rhombohedral Ca₂BiI (space group R-3m, rhombohedral) was studied in optB88-vdW (remark: doubtful), where its mean electron mass equals 0.39 m_e.

Within DFT (r2SCAN), rhombohedral CsSbCl₆ (space group R-3, rhombohedral) is found to have a mean electron mass of 1.18 m_e.

Within DFT-PBEsol, orthorhombic ordered In₀.₈Al₀.₂P₀.₈Sb₀.₂ (space group Imm2, orthorhombic) (remark: doubtful: the gap is so narrow that the bands may be inverted) is found to have a mean electron mass of 0.05 m_e.

KNbSe3 (space group R-3) was studied in r2SCAN+D3(BJ) (remark: doubtful), where its mean electron mass equals 2.64 m_e.

Within DFT (r2SCAN), orthorhombic ordered Hg₀.₂₅Zn₀.₇₅S₀.₅Se₀.₅ (space group Pmm2, orthorhombic) is found to have a mean electron mass of 0.12 m_e.

Within rVV10, monoclinic ZrTiSnS₆ (space group Cm, monoclinic) is found to have a mean electron mass of 0.72 m_e.

Within DFT (r2SCAN), cubic YInF₆ (space group Fm-3m, cubic) is found to have a mean electron mass of 0.67 m_e.

PbZn3Se3Te (space group Pmm2) was studied in DFT-PBEsol, where its mean electron mass equals 0.26 m_e.

Within SG4, rhombohedral ordered In₀.₇₅Al₀.₂₅P₀.₇₅Sb₀.₂₅ (space group R3m, rhombohedral) is found to have a mean electron mass of 0.08 m_e.

monoclinic Cs₂Rb₂Li₂BiSb (space group Pm, monoclinic) was studied in r2SCAN+D3(BJ)-ATM, where its mean electron mass equals 0.19 m_e.

cubic Ca₃MgTe₄ (space group P-43m, cubic) was studied in DFT (r2SCAN), where its mean electron mass equals 0.33 m_e.

CsTiO6I (space group P312) was studied in DFT-PBEsol, where its mean electron mass equals 0.77 m_e.

KLiTlSb (space group R3m) was studied in DFT-PBEsol (remark: doubtful: the gap is so narrow that the bands may be inverted), where its mean electron mass equals 0.27 m_e.

Within rVV10, ZrTiS4Br3Cl (space group P1) (remark: doubtful) is found to have a mean electron mass of 3.19 m_e.

Within DFT (LDA), MgBeSe2 (space group I-42d) is found to have a mean electron mass of 0.38 m_e.

Within MVS, cubic Au₃TaSe₄ (space group P-43m, cubic) is found to have a mean electron mass of 0.35 m_e.

rhombohedral CaBi₂SnO₆ (space group R3, rhombohedral) was studied in r2SCAN+D3(BJ)-ATM, where its mean electron mass equals 0.93 m_e.

trigonal Be₃Hg₂ZnTe₆ (space group P3m1, trigonal) was studied in MS0, where its mean electron mass equals 0.10 m_e.

Within DFT-PBEsol, cubic Rb₃PSe₄ (space group I-43m, cubic) is found to have a mean electron mass of 0.71 m_e.

monoclinic CuAlW₂O₈ (space group C2/c, monoclinic) was studied in HSEsol, where its mean electron mass equals 1.57 m_e.

Within DFT (r2SCAN), monoclinic Ba₂AgAuO₄ (space group C2/m, monoclinic) is found to have a mean electron mass of 0.72 m_e.

Within DFT (r2SCAN), rhombohedral Y₄InAl₂N₇ (space group R3m, rhombohedral) is found to have a mean electron mass of 0.43 m_e.

orthorhombic SiTeS (space group Ima2, orthorhombic) was studied in r2SCAN+D3(BJ), where its mean electron mass equals 0.53 m_e.

Within DFT (r2SCAN), Ag3VS2Se2 (space group Cmm2) (remark: doubtful) is found to have a mean electron mass of 3.88 m_e.